## K6Br2Cl3F [C2/m]
r²SCAN+rVV10 results
DOS effective mass m_d* of the conduction band: 0.46 m_e
effective density of states for electrons at T = 300 K: 7.7e+18 cm^-3
E_CB2 − E_CB1: 1.36 eV
effective mass (holes): 3.1 m_e
m_dh*: 4.0 m_e
N_V (300 K): 2e+20 cm^-3

## PdIr2Mg3GdLa2 [Amm2]
r²SCAN results
ΔH_f: -0.7 eV per atom

## VGaRb2F6 [R-3m]
r²SCAN+U results
net magnetization: 0.14 T

## PdLa2O5 [I4/m]
r²SCAN results
La-site V_zz: -5.52 ×10²¹ V/m²
asymmetry parameter of the electric field gradient at La: 0.78
modulus of the lanthanum nuclear quadrupole coupling e²Qq/h: 27.5 MHz
highest pure quadrupole resonance frequency of lanthanum: 5.51 MHz

## Re2O3Cl7 [P21/c]
r²SCAN+rVV10 results
minimum Re–O interatomic distance: 1.66 Å
minimum Re–Cl interatomic distance: 2.25 Å

## InPd3Ba [Imma]
r²SCAN results
ω_p: 3.29 eV
Fermi-surface rms average of v_F: 5.81 ×10⁵ m/s
electrical resistivity times electron MFP: 27.6 ×10⁻¹⁶ Ω m²
minimum plasma frequency: 2.94 eV
maximum plasma frequency: 3.55 eV
product of resistivity and electron mean free path along the most favourable axis: 23.4 ×10⁻¹⁶ Ω m²

## Zr5HfN3 [Cmmm]
r²SCAN results
g(E_F): 0.42 per eV per atom

## V2RuRh3 [P2/m]
r²SCAN results
bulk modulus K: 261 GPa